Simulation summary

r2SCAN ΔSCF on r2SCAN+rVV10 geometries gives a surface Al atom (bonded to 6 Ru and 3 Al, and to Cl of the adsorbate; level with the adsorbate-free surface's top heavy atom; one of 2 alike) beside reacted GeCl4 (split into ClGe (on Ru) and 3 × Cl (on Al and Ru)) on bare RuAl(110) (coverage 1.00 per nm²) (remark: its lab check passed, but had no case like this; its calibration, in a metal, may not carry over; other products may be lower) a core-level Al 2p3/2 binding energy (from the Fermi level, calibrated to one measured line) of 72.33 eV.